Calculated properties

When Hf2ZrAl in Pmm2 (-0.8% biaxial strain in the (010) plane) is calculated with DFT (PBEsol), the longest Zr–neighbour distance in the first coordination sphere is 3.163 Å and the relative change in the (010) interplanar spacing is 0.706 %.
We ran DFT (PBE) on YGaN2 in P-3m1, trigonal and found that its directionally averaged hole effective mass (harmonic mean) is 0.442 m_e.
We ran rev-vdW-DF2 on Ca2Si2S3Te3 in C2/m, monoclinic (keeping the Cd2Si2S3Te3 lattice) and found that its average nearest-neighbour interatomic distance is 2.507 Å and its avg. NN distance at the Ca site (6 neighbors) is 2.868 Å.
When a 2D sheet of platinum(IV) sulfide is calculated with PW91, the average in-plane Young's modulus Y_2D is 80.17 N/m.
We ran MACE-MPA-0 (machine-learned potential) on LaYTe3 in P3m1, trigonal and found that its E_f is -1.39 eV per atom.
When Na2CoSnO4 in C2/m, monoclinic ((001) biaxial strain, ε = -1%) is calculated with DFT (PBE), the maximum local spin moment is 2.483 μB, the strain energy is 1.502 meV atom⁻¹ and the average in-plane stress (σ_xx + σ_yy)/2 (tensile > 0) is -2.068 GPa.
When Cd2CrO4 in I4/mmm is calculated with DFT (PBEsol), the electronic DOS in a window of about ±0.2 eV centered on the Fermi energy is 0.324 states/eV per atom, the electron spin polarization in an energy window around E_F is 84.24 % and the maximum local spin moment is 1.478 μB.
When a 2D sheet of BiGaSe2Te is calculated with DFT-LDA (remark: doubtful), the electron affinity is 5.53 eV.
When In3GaBr3 in Pm-3m, cubic is calculated with PET-OMat-S (machine-learned potential), the B_0 is 30 GPa.
When RbAuO2 in Cmcm, orthorhombic is calculated with HSE06@PBE, the computed bandgap energy is 3.41 eV.
We ran DFT (PBEsol) on VPd3Ni2SiGe2 in Pm, monoclinic ((001) biaxial strain, ε = +2.4%) and found that its electronic DOS in a window of about ±0.2 eV centered on the Fermi energy is 0.658 states/eV per atom, its electron spin polarization in an energy window around E_F is -13.10 %, its maximum local spin moment is 0.962 μB, its strain energy is 5.450 meV atom⁻¹ and its average in-plane stress (σ_xx + σ_yy)/2 (tensile > 0) is 2.284 GPa.
We ran PW91 on HfSnO4 in I4_1/a, tetragonal and found that its total-energy difference E − E_P-4m2 is -12.99 meV atom⁻¹.
We ran DFT (PBE) on CaPbHf2O6 in P4mm, tetragonal (remark: doubtful) and found that its directionally averaged hole effective mass (harmonic mean) is 1.570 m_e.
We ran DFT (PBE) on Ba2NbZrO6 in P4/mmm, tetragonal (remark: doubtful: it includes the strain energy of another functional's geometry) and found that its E_f is -3.03 eV per atom.
When MgCd2SeTe2 in Cm, monoclinic is calculated with DFT (PBE), the directionally averaged hole effective mass (harmonic mean) is 0.206 m_e.
When SnSiS4 in Fmm2, orthorhombic is calculated with DFT (PBE), the density is 2.550 g cm⁻³, the average nearest-neighbour interatomic distance is 2.234 Å, the length of lattice vector a is 15.25 Å, the b is 15.28 Å, the c is 6.151 Å and the d_avg (S site to first-shell neighbours) is 2.245 Å.